Computed values

crystal & space group & theory & titanium 3d occupation number per atom & Ti 3d-band center vs. E$_F$ (occupied states) [eV] & tungsten 5d occupation number per atom & W 5d-band center vs. E$_F$ (occupied states) [eV] \\
\hline
TiW & Cmmm, No. 65 & r2SCAN & 2.9 & -1.34 & 5.1 & -2.01 \\